{"compound": "iron monoboride", "space_group": "Pnma", "system": "ε_biax = -1.5% in the (001) plane", "method": "PBEsol", "total magnetic moment per atom [μB per atom]": 0.54, "lab value": "unstrained FeB (FeB type, Pnma): saturation moment per atom = 0.56 μB (bulk magnetic measurements)"}
{"compound": "ilmenite TiFeO₃", "space_group": "R3̄", "method": "WC", "total magnetic moment per atom [μB per atom]": 0.80}